Computed values

Cu (Fm-3m), Ru_Cu–P_Cu defect pair, supercell size: 108 sites | r²SCAN (remark: this method missed its lab check on indium's pairs in Cu and Ag) | E_bind for the most energetically favourable geometry found (positive if bound) 0.374 eV